Computed values

GGA-PBEsol run on Ti3P-type Ta3Si, dilute Mn impurity finished: heat of solution of Mn = 0.45 eV, heat of solution of Mn at saturation = 0.93 eV, change of volume by one atom of Mn = -0.6 Å³, binding energy of Mn with a vacancy = 0.24 eV